DFT results

PET-MAD-S 1.6 (machine-learned potential) run on BaIn4Si3 [P4/mmm, no. 123] (remark: doubtful: it relaxed to a cell whose proportions differ from the given one's by over 8%) finished: single-crystal elastic constant C11 = 58.18 GPa, single-crystal elastic constant C12 = 39.04 GPa, single-crystal elastic constant C13 = 28.21 GPa, single-crystal elastic constant C33 = 86.97 GPa, single-crystal elastic constant C44 = -17.43 GPa
PBE run on CoIr [R-3m, no. 166], -0.75% (0001) biaxial strain (remark: not the ground state) finished: mean density of states in a window of roughly ±0.2 eV centred on E_F = 1.423 states/eV per atom, average Fermi velocity = 3.817 10⁵ m/s, spin polarisation near the Fermi level = -12.01 %, max. atomic spin moment m_s = 1.544 μ_B, energy relative to the unstrained structure = 3.019 meV atom⁻¹, direction-averaged in-plane stress σ_ip (positive for tension) = -4.947 GPa
PBEsol run on willemite-II Si3N4 [I-43d] (remark: doubtful) finished: directionally averaged hole effective mass (harmonic mean) = 1.287 m_0
PBEsol run on Rb4PdPtC4 [C2/m], +3% shear strain between [010] and [100] finished: calculated bandgap = 1.27 eV
PET-OMat-S (machine-learned potential) run on CdPbSSe [Cm, no. 8] finished: V/N = 30.4 Å³ per atom
PBE run on HfK2MoO6 [P4/mmm, no. 123] finished: mean density of states in a window of roughly ±0.2 eV centred on E_F = 0.111 states/eV per atom
PBEsol run on I2Li4O, ultrathin sheet, +1.5% in-plane biaxial strain finished: EA = 1.63 eV
LAK run on B2CSe [P3m1, no. 156] (remark: doubtful: it includes the strain energy of another functional's geometry) finished: E_form = 0.28 eV/atom